compound	symmetry	method	remark	result
Y₃Ga₃Cr₂O₁₂	#230	r²SCAN	the magnetic order is undecided	largest atomic magnetic moment 2.45 Bohr magnetons; magnetization 0.00 T; magnetic energy difference ΔE = E_other − EFM (lowest-energy other order) -1 meV per magnetic atom
TiWMoO₈	#4	r2SCAN+rVV10	-	average volume per atom 11.5 Å3/atom